DFT results

| crystal | space group | case | theory | remark | result |
|---|---|---|---|---|---|
| Rb<sub>5</sub>Cd<sub>2</sub>Tl<sub>11</sub> | Amm2 | r2SCAN-relaxed structure, a < c < b | HSE06 + Boltzmann transport with a constant mean free path | the same calculation in r2SCAN missed its lab check; it may really have a gap in this method; may not be converged; so anisotropic that a polycrystal's value can lie far from the mean; numerically unsure, as it hardly conducts in one direction | apparent carrier density from the size of the mean Hall coefficient at 295 K 0.0830 ×10²² cm⁻³ |
| Sr2Rh | Fm-3m | r2SCAN structure | LAK + Boltzmann transport with a constant mean free path | the same calculation in r2SCAN missed its lab check; the lattice has imaginary phonons at 295 K in one or more functionals | apparent carrier density from the size of the mean Hall coefficient at 295 K 5.46 ×10²² cm⁻³; Hall mobility at 295 K per nm of mean free path 0.684 cm²/(V s) |
| TlMo3Te3 | P63/m | r2SCAN structure | r2SCAN + spin-orbit coupling + Boltzmann transport with a constant mean free path | the same calculation in r2SCAN missed its lab check; without dispersion, so weakly bound layers or chains may lie too far apart; its Fermi surface is small, so slight doping could change this greatly; so anisotropic that a polycrystal's value can lie far from the mean; numerically unsure, as it hardly conducts in one direction | apparent carrier density from the size of the mean Hall coefficient at 295 K 0.0161 ×10²² cm⁻³ |
| PdSe | P4<sub>2</sub>/m | at the r2SCAN equilibrium geometry | r2SCAN + Boltzmann transport with a constant mean free path | this method missed its lab check; its Fermi surface is small, so slight doping could change this greatly; it has a gap, or nearly one, in some functional, so may be no metal; the bands' parts of the mean Hall coefficient nearly cancel, so unequal scattering could change even its sign | apparent carrier density from the size of the mean Hall coefficient at 295 K 0.268 ×10²² cm⁻³; Hall mobility at 295 K per nm of mean free path 0.510 cm²/(V s) |
| digenite (Cu<sub>9</sub>S<sub>5</sub>) | - | at the r2SCAN equilibrium geometry | PBEsol + Boltzmann transport with a constant mean free path | the same calculation in r2SCAN missed its lab check; so anisotropic that a polycrystal's value can lie far from the mean | apparent carrier density from the size of the mean Hall coefficient at 295 K 0.546 ×10²² cm⁻³; Hall mobility at 295 K per nm of mean free path 3.78 cm²/(V s) |
| Zr<sub>4</sub>Al<sub>3</sub> | P6/mmm | at the r2SCAN equilibrium geometry | r2SCAN + Boltzmann transport with a constant mean free path | this method missed its lab check; may not be converged | apparent carrier density from the size of the mean Hall coefficient at 295 K 2.07 ×10²² cm⁻³; Hall mobility at 295 K per nm of mean free path 1.75 cm²/(V s) |
| Y2BiO2 | I4/mmm | r2SCAN structure | r2SCAN + spin-orbit coupling + Boltzmann transport with a constant mean free path | the same calculation in r2SCAN missed its lab check; may not be converged; so anisotropic that a polycrystal's value can lie far from the mean; numerically unsure, as it hardly conducts in one direction | apparent carrier density from the size of the mean Hall coefficient at 295 K 0.941 ×10²² cm⁻³ |
| HfCo<sub>2</sub>Si<sub>2</sub> | I4/mmm | at the r2SCAN equilibrium geometry | r2SCAN + spin-orbit coupling + Boltzmann transport with a constant mean free path | the same calculation in r2SCAN missed its lab check | apparent carrier density from the size of the mean Hall coefficient at 295 K 23.7 ×10²² cm⁻³; Hall mobility at 295 K per nm of mean free path 0.204 cm²/(V s) |
| LaRhSi<sub>3</sub> | I4mm | at the r2SCAN equilibrium geometry | r2SCAN + spin-orbit coupling + Boltzmann transport with a constant mean free path | the same calculation in r2SCAN missed its lab check | apparent carrier density from the size of the mean Hall coefficient at 295 K 5.77 ×10²² cm⁻³; Hall mobility at 295 K per nm of mean free path 0.627 cm²/(V s) |
| ZrNi<sub>4</sub>P<sub>2</sub> | P4<sub>2</sub>/mnm | at the r2SCAN equilibrium geometry | LAK + Boltzmann transport with a constant mean free path | the same calculation in r2SCAN missed its lab check | apparent carrier density from the size of the mean Hall coefficient at 295 K 9.60 ×10²² cm⁻³; Hall mobility at 295 K per nm of mean free path 0.542 cm²/(V s) |
| Au2InGa2 | P63/mmc | r2SCAN structure | LAK + Boltzmann transport with a constant mean free path | the same calculation in r2SCAN missed its lab check | apparent carrier density from the size of the mean Hall coefficient at 295 K 10.9 ×10²² cm⁻³; Hall mobility at 295 K per nm of mean free path 0.457 cm²/(V s) |
| TlCu<sub>4</sub>S<sub>3</sub> | P4/mmm | at the r2SCAN equilibrium geometry | r2SCAN + Boltzmann transport with a constant mean free path | this method missed its lab check; so anisotropic that a polycrystal's value can lie far from the mean | apparent carrier density from the size of the mean Hall coefficient at 295 K 0.941 ×10²² cm⁻³; Hall mobility at 295 K per nm of mean free path 2.34 cm²/(V s) |
| CsCl-type LaZn | Pm-3m | r2SCAN structure | r2SCAN + spin-orbit coupling + Boltzmann transport with a constant mean free path | the same calculation in r2SCAN missed its lab check; the lattice has imaginary phonons at 295 K in one or more functionals | apparent carrier density from the size of the mean Hall coefficient at 295 K 4.53 ×10²² cm⁻³; Hall mobility at 295 K per nm of mean free path 1.12 cm²/(V s) |
| TaPt<sub>2</sub> | Cmcm | crystal structure from r²SCAN, lattice constants ordered c < b < a | r2SCAN + spin-orbit coupling + Boltzmann transport with a constant mean free path | the same calculation in r2SCAN missed its lab check | apparent carrier density from the size of the mean Hall coefficient at 295 K 5.31 ×10²² cm⁻³; Hall mobility at 295 K per nm of mean free path 0.704 cm²/(V s) |
| Heusler LiIrGa<sub>2</sub> | - | at the r2SCAN equilibrium geometry | PBEsol + Boltzmann transport with a constant mean free path | the same calculation in r2SCAN missed its lab check | apparent carrier density from the size of the mean Hall coefficient at 295 K 22.4 ×10²² cm⁻³; Hall mobility at 295 K per nm of mean free path 0.345 cm²/(V s) |
| Hf<sub>2</sub>Ga | I4/mcm | at the r2SCAN equilibrium geometry | r2SCAN + spin-orbit coupling + Boltzmann transport with a constant mean free path | the same calculation in r2SCAN missed its lab check | apparent carrier density from the size of the mean Hall coefficient at 295 K 3.02 ×10²² cm⁻³; Hall mobility at 295 K per nm of mean free path 1.72 cm²/(V s) |
| SrSn<sub>3</sub> | R-3m | at the r2SCAN equilibrium geometry | r2SCAN + Boltzmann transport with a constant mean free path | this method missed its lab check | apparent carrier density from the size of the mean Hall coefficient at 295 K 0.912 ×10²² cm⁻³; Hall mobility at 295 K per nm of mean free path 2.48 cm²/(V s) |
| PbNbS2 | P63/mmc | r2SCAN structure | LAK + Boltzmann transport with a constant mean free path | the same calculation in r2SCAN missed its lab check; so anisotropic that a polycrystal's value can lie far from the mean | apparent carrier density from the size of the mean Hall coefficient at 295 K 0.641 ×10²² cm⁻³; Hall mobility at 295 K per nm of mean free path 4.11 cm²/(V s) |
| Ca<sub>5</sub>Pt<sub>2</sub> | C2/c | structure optimized with r2SCAN, axes chosen so that a > c > b | r2SCAN + Boltzmann transport with a constant mean free path | this method missed its lab check | apparent carrier density from the size of the mean Hall coefficient at 295 K 1.51 ×10²² cm⁻³; Hall mobility at 295 K per nm of mean free path 1.48 cm²/(V s) |
| KHg<sub>2</sub> | Imma | r²SCAN geometry, a < b < c setting | r2SCAN + Boltzmann transport with a constant mean free path | this method missed its lab check | apparent carrier density from the size of the mean Hall coefficient at 295 K 2.30 ×10²² cm⁻³; Hall mobility at 295 K per nm of mean free path 1.48 cm²/(V s) |
| Pd3Bi | Pmma | r2SCAN structure, axes c < b < a | PBEsol + Boltzmann transport with a constant mean free path | the same calculation in r2SCAN missed its lab check | apparent carrier density from the size of the mean Hall coefficient at 295 K 3.40 ×10²² cm⁻³; Hall mobility at 295 K per nm of mean free path 0.909 cm²/(V s) |
| covellite CuS | P6<sub>3</sub>/mmc | at the r2SCAN equilibrium geometry | r2SCAN + Boltzmann transport with a constant mean free path | this method missed its lab check; so anisotropic that a polycrystal's value can lie far from the mean | apparent carrier density from the size of the mean Hall coefficient at 295 K 1.30 ×10²² cm⁻³; Hall mobility at 295 K per nm of mean free path 2.18 cm²/(V s) |
| rock-salt SnAs | Fm-3m | r2SCAN structure | r2SCAN + spin-orbit coupling + Boltzmann transport with a constant mean free path | the same calculation in r2SCAN missed its lab check | apparent carrier density from the size of the mean Hall coefficient at 295 K 2.42 ×10²² cm⁻³; Hall mobility at 295 K per nm of mean free path 2.68 cm²/(V s) |
| Pd<sub>2</sub>PbBi | Cmc2<sub>1</sub> | relaxed using the r2SCAN functional, b the shortest axis and c the longest | LAK + Boltzmann transport with a constant mean free path | the same calculation in r2SCAN missed its lab check | apparent carrier density from the size of the mean Hall coefficient at 295 K 6.94 ×10²² cm⁻³; Hall mobility at 295 K per nm of mean free path 0.427 cm²/(V s) |
| B2 YAu | Pm-3m | r2SCAN structure | HSE06 + Boltzmann transport with a constant mean free path | the same calculation in r2SCAN missed its lab check | apparent carrier density from the size of the mean Hall coefficient at 295 K 12.0 ×10²² cm⁻³; Hall mobility at 295 K per nm of mean free path 0.434 cm²/(V s) |
| Ta<sub>3</sub>Al<sub>2</sub>C | P4<sub>1</sub>32 | at the r2SCAN equilibrium geometry | HSE06 + Boltzmann transport with a constant mean free path | the same calculation in r2SCAN missed its lab check | apparent carrier density from the size of the mean Hall coefficient at 295 K 0.376 ×10²² cm⁻³; Hall mobility at 295 K per nm of mean free path 4.70 cm²/(V s) |
| A15 Mo<sub>3</sub>Pt | Pm-3n | at the r2SCAN equilibrium geometry | LAK + Boltzmann transport with a constant mean free path | the same calculation in r2SCAN missed its lab check; the lattice has imaginary phonons at 295 K in one or more functionals | apparent carrier density from the size of the mean Hall coefficient at 295 K 18.2 ×10²² cm⁻³; Hall mobility at 295 K per nm of mean free path 0.354 cm²/(V s) |
| hexagonal Pd<sub>2</sub>As | - | at the r2SCAN equilibrium geometry | r2SCAN + Boltzmann transport with a constant mean free path | this method missed its lab check; the bands' parts of the mean Hall coefficient nearly cancel, so unequal scattering could change even its sign | apparent carrier density from the size of the mean Hall coefficient at 295 K 29.0 ×10²² cm⁻³; Hall mobility at 295 K per nm of mean free path 0.148 cm²/(V s) |
| PdBe<sub>5</sub> | F-43m | at the r2SCAN equilibrium geometry | PBEsol + Boltzmann transport with a constant mean free path | the same calculation in r2SCAN missed its lab check | apparent carrier density from the size of the mean Hall coefficient at 295 K 0.739 ×10²² cm⁻³; Hall mobility at 295 K per nm of mean free path 3.25 cm²/(V s) |
| ZrSi2-type HfSi<sub>2</sub> | - | r²SCAN geometry, c < a < b setting | r2SCAN + Boltzmann transport with a constant mean free path | this method missed its lab check; so anisotropic that a polycrystal's value can lie far from the mean | apparent carrier density from the size of the mean Hall coefficient at 295 K 0.388 ×10²² cm⁻³; Hall mobility at 295 K per nm of mean free path 7.23 cm²/(V s) |
| CdI2-type NiTe<sub>2</sub> | - | at the r2SCAN equilibrium geometry | r2SCAN + spin-orbit coupling + Boltzmann transport with a constant mean free path | the same calculation in r2SCAN missed its lab check; without dispersion, so weakly bound layers or chains may lie too far apart | apparent carrier density from the size of the mean Hall coefficient at 295 K 2.11 ×10²² cm⁻³; Hall mobility at 295 K per nm of mean free path 1.92 cm²/(V s) |
| YPd<sub>2</sub>Ga | Pnma | crystal structure from r²SCAN, lattice constants ordered c < b < a | HSE06 + Boltzmann transport with a constant mean free path | the same calculation in r2SCAN missed its lab check | apparent carrier density from the size of the mean Hall coefficient at 295 K 2.37 ×10²² cm⁻³; Hall mobility at 295 K per nm of mean free path 1.61 cm²/(V s) |